[r2SCAN with a full core hole] amorphous InGaZnO4 of low density (5.24 g/cm³), O atom (neighbours Ga at 1.89 Å (which has 5 O), In at 2.16 Å (5 O), In at 2.26 Å (5 O), In at 2.26 Å (6 O)), defect-free, quenched sample 6, 1 eV broadening, energy scale calibrated to ZnO's measured peak (remark: not checked against measurements; a learned potential made the glass): peak absorption cross section at the oxygen K edge (1st peak out of 2) = 1.04 Mb, maximum cross-section σ_max of O K-edge absorption peak 2 of 2 = 1.00 Mb
[LAK with a full core hole on r2SCAN geometries] amorphous In-Ga oxide (In:Ga = 1:5), O atom (neighbours Ga at 1.86 Å (which has 4 O), Ga at 1.88 Å (5 O), Ga at 2.10 Å (5 O)), defect-free, quenched sample 2, 1 eV broadening, energy scale calibrated to ZnO's measured peak (remark: not checked against measurements; a learned potential made the glass): peak absorption cross section at the oxygen K edge (1st peak out of 3) = 1.34 Mb, maximum cross-section σ_max of O K-edge absorption peak 2 of 3 = 0.70 Mb, oxygen K-edge X-ray absorption cross section at peak 3 of 3 = 0.49 Mb